Calculated properties

Crystal; Space group; System; Theory; Remark; ⁹¹Zr Fermi contact term A_iso [MHz]
monoclinic ZrO2; P21/c; C on O's site next to Hf on Zr's site, charge +1, spin 1/2, on the O site with 3 Zr at a mean 2.09 Å, about C1 symmetry, nucleus: Zr with 7 O at 2.07 to 2.25 Å, 3.06 Å from the atom with the most spin; r2SCAN on HSE06 geometries; "the isotropic part is numerically unsure by about 3 MHz; the isotropic part lacks core polarization; in a test radical the isotropic part was over 25% off the all-electron value"; -4.30